Formula, Symmetry, System, Functional, Remark, Result, experiment
In2Ga3AsSb4, Imm2, "(010) facet, 8.8 Å film", r2SCAN, -, surface energy γ 0.52 J/m2, -
Ag2HgSiS3Te, Cm, "(010) facet, 11.9 Å film", LAK, -, theoretical E_g (direct) 1.424 eV, -
LaRu2Ga2B, P4/mmm, "Li at the Ga position (Li_Ga), 1 in 8", HSE06, -, D(E) averaged from about 0.4 eV below to about 0.4 eV above E_F 0.298 states/eV per atom, -
MgCdSi2P4, I-4, "Ge at the Si position (Ge_Si) (site 1 of 2), 1 in 8", r2SCAN, -, energy of substitution 0.51 eV, -
La3NiCu3, C2/m, -, r2SCAN, -, theoretical E_g 0.00 eV, -
2H-YCuO2, -, "Ti at the Y position (Ti_Y), 1 in 8", HSE06, doubtful, theoretical widest DOS gap near the Fermi level E_F 2.674 eV, undoped YCuO2 (phase not stated): optical gap = 3.5 eV
dimanganese boride (Mn2B), I4/mcm, "(100) facet, 10.0 Å film", PBEsol, doubtful, D(E) averaged from about 0.2 eV below to about 0.2 eV above E_F 0.837 states/eV per atom; spin polarization near E_F -14.28 %; highest spin moment of any atom 2.673 μ_B, -
BaMg2AuSi, I4mm, "(100) facet, 9.1 Å film", r²SCAN+rVV10, -, vacuum work function 3.24 eV, -
NbAu2, I4/mmm, "neutral Au-on-Nb antisite, 27-atom cell", HSE06, -, D(E) averaged from about 0.4 eV below to about 0.4 eV above E_F 0.539 states/eV per atom, -
Pd5SnSe2, -, "Mn substituting for Pd (10-fold site) in a sheet, 1 in 20", r2SCAN, -, energy of substitution -0.48 eV, -
Y2Ni3Cu, P63/mmc, -, PBEsol, -, elastic constant C33 198.2 GPa; elastic constant C44 39.30 GPa; isotropic Poisson ratio (VRH) 0.326; polycrystalline longitudinal sound velocity 4.971 km/s; polycrystalline transverse sound velocity 2.525 km/s; θ_D from the mean sound velocity 340.9 K, -
Ca2RhF8, C2/m, -, LDA, doubtful: it includes the strain energy of another functional's geometry, formation energy from the elements -3.02 eV atom⁻¹, -
Au14CuGe, Amm2, "neutral Ge-on-Au antisite (site 4 of 7), 32-atom cell, from the pure elements", r²SCAN+SOC, doubtful: it includes the strain energy of another functional's geometry, E_form 0.49 eV, -
ordered In0.5Ga0.5S, C2/c, "(001) facet, 11.9 Å film", r²SCAN+SOC, -, E_vac − E_CBM 3.67 eV, -
Sr2Y2Cu2SeSTe4, Amm2, -, HSE06, -, E_onset (α = 10 μm⁻¹) 2.919 eV; reflectance at 589 nm 26.96 %; real part of the complex refractive index at 589 nm 3.154; extinction coefficient at 589 nm 0.134; real part of the complex refractive index at 193 nm 2.109; extinction coefficient at 193 nm 1.868, -
Mn2FePdNi8, Amm2, "neutral Ni monovacancy (V_Ni) (site 3 of 5), 24-atom cell", HSE12, "doubtful: the cells may be in different spin or electronic states, so their differences needn't come from the stated change", D(E) averaged from about 0.4 eV below to about 0.4 eV above E_F 0.202 states/eV per atom; spin polarization near E_F -6.15 %; M_tot per cell 36.52 μ_B; highest spin moment of any atom 4.165 μ_B, -